We ran HSE06-D3(BJ)//r2SCAN+rVV10 on the reaction O-H* + Ru(dmbd)(CO)3 → O-Ru(CO)3(dmbd·H)* (Ru(dmbd)(CO)3 = tricarbonyl(2,3-dimethylbutadiene)ruthenium) at a full inhibitor layer of acetic acid (bound by AcOH + OH* → C2H3O2* + H2O; 3.4 per nm²) on amorphous SiO2 with 4.1 OH/nm² (supercell area of 1.45 nm²) (remark: not checked against measurements; one patch of a glass that a learned potential made; the slab has a lower form) and found that its ΔETS (vs. separated reactants) is 2.19 eV, its barrier height measured from the adsorbed state is 2.97 eV and its ΔE, separated reactants → adsorbed products is 0.40 eV.